DFT results

Within r2SCAN+rVV10, one Si atom on free-standing graphene with a single C vacancy whose 3 rim atoms are replaced by N (at the transition state for passing through) is found to have a wavenumber of the guest's highest vibration in the harmonic approximation (sheet immobilised) of 842 cm-1, a wavenumber of the guest's 2nd highest vibration in the harmonic approximation (sheet immobilised) of 840 cm-1 and a harmonic wavenumber of the guest with the sheet held still, 3rd highest mode, negative if imaginary of -116 cm-1.